First-principles data

Task: estimate the r2SCAN+rVV10 result for SrMg2Te3 (Pnma).
Answer: shear modulus μ 17 GPa and E-modulus 43 GPa

Q: What does r2SCAN+rVV10 give for Ti₃ON (R3c)?
A: The shear modulus μ is 130 GPa and the E-modulus is 329 GPa.

Task: estimate the r²SCAN result for Ac₂CuO₄ (P4/nmm).
Answer: shear modulus μ 62 GPa and E-modulus 161 GPa

Task: estimate the r2SCAN+rVV10 result for wurtzite cadmium(II) telluride.
Answer: shear modulus μ 13 GPa and E-modulus 36 GPa
When CdTe (F-43m) is measured, the shear modulus is 14 GPa (polycrystal, 298 K). When CdTe (zincblende, F-43m) is measured, the Young's modulus is 37 GPa.

Task: estimate the r²SCAN result for GdIr₃Sn₂ (P6mm).
Answer: shear modulus μ 78 GPa and E-modulus 199 GPa

Task: estimate the r²SCAN result for chromium aluminium carbide MAX phase (P6₃/mmc).
Answer: shear modulus μ 134 GPa and E-modulus 317 GPa
When it is measured, the shear modulus is 116 GPa (211 MAX phase) and the Young's modulus is 282 GPa (polycrystal, parallel to compaction direction, sample density 4.94 g/cm3).

Task: estimate the r²SCAN result for NaMo₃N₄ (P-3m1).
Answer: shear modulus μ 144 GPa and E-modulus 360 GPa

Task: estimate the r²SCAN result for Zr₂TiN₃ (I4/mmm).
Answer: shear modulus μ 161 GPa and E-modulus 401 GPa

Q: What does r²SCAN give for KTa2Mo2Si8N16 (Amm2)?
A: The shear modulus μ is 56 GPa and the E-modulus is 141 GPa.

Q: What does r²SCAN give for CdGa₂GeAs₄ (I-42m)?
A: The shear modulus μ is 39 GPa and the E-modulus is 97 GPa.

Q: What does r²SCAN give for MgBe₂(PO₄)₂ (C2/c)?
A: The shear modulus μ is 44 GPa and the E-modulus is 111 GPa.

Task: estimate the r²SCAN result for dithallium sulfide (P31m).
Answer: shear modulus μ 9 GPa and E-modulus 22 GPa

Task: estimate the r²SCAN result for Co2NbAl (I4/mmm).
Answer: shear modulus μ 106 GPa and E-modulus 269 GPa

Task: estimate the r²SCAN result for WPtAg (P4/nmm).
Answer: shear modulus μ 70 GPa and E-modulus 189 GPa

Q: What does r²SCAN give for KLa₃B₂₄ (Im-3m)?
A: The shear modulus μ is 133 GPa and the E-modulus is 316 GPa.

Task: estimate the GGA-PBEsol result for Zr₂ON₂ (Pnma).
Answer: shear modulus μ 119 GPa and E-modulus 306 GPa

Task: estimate the r2SCAN+rVV10 result for Sr₄SbTe₂Br (I4/mmm).
Answer: shear modulus μ 21 GPa and E-modulus 52 GPa

Q: What does r²SCAN give for UReB4 (P2/m)?
A: The shear modulus μ is 200 GPa and the E-modulus is 473 GPa.

Q: What does r2SCAN+rVV10 give for Li₃TeF (Pm-3m)?
A: The shear modulus μ is 34 GPa and the E-modulus is 81 GPa.

Q: What does r2SCAN+U give for Zn7Ni11AlCmO32 (Cm)?
A: The shear modulus μ is 50 GPa and the E-modulus is 137 GPa.

Q: What does r2SCAN+rVV10 give for ordered Ge₀.₁Si₀.₉ (C222₁)?
A: The shear modulus μ is 56 GPa and the E-modulus is 140 GPa.

Task: estimate the r2SCAN+rVV10 result for Bi₁₂MoSb₁₁Te₃₆ (P1).
Answer: shear modulus μ 19 GPa and E-modulus 46 GPa

Q: What does r²SCAN give for Hf₃CuC₂ (P6₃/mmc)?
A: The shear modulus μ is 56 GPa and the E-modulus is 152 GPa.

Q: What does r²SCAN give for LiTaIr₂ (Fm-3m)?
A: The shear modulus μ is 114 GPa and the E-modulus is 296 GPa.

Task: estimate the r2SCAN+U+rVV10 result for GeMoO₅ (P4/n).
Answer: shear modulus μ 47 GPa and E-modulus 109 GPa

Q: What does LDA give for CsSeS (P-1)?
A: The shear modulus μ is 7 GPa and the E-modulus is 20 GPa.

Q: What does r2SCAN+U give for Al₂VO₄ (P-4m2)?
A: The shear modulus μ is 105 GPa and the E-modulus is 270 GPa.

Task: estimate the GGA-PBEsol result for LaYGe₂ (Pmn2₁).
Answer: shear modulus μ 51 GPa and E-modulus 126 GPa

Task: estimate the r²SCAN result for calcium indium sulfide (Cccm).
Answer: shear modulus μ 20 GPa and E-modulus 51 GPa

Q: What does r2SCAN+rVV10 give for Ca2CdO3 (Immm)?
A: The shear modulus μ is 72 GPa and the E-modulus is 181 GPa.

Task: estimate the r2SCAN+rVV10 result for WSi₂P₄ (P6₃/mmc).
Answer: shear modulus μ 38 GPa and E-modulus 93 GPa

Task: estimate the r²SCAN result for NH₄Cd₂ClF₄ (Pnma).
Answer: shear modulus μ 19 GPa and E-modulus 50 GPa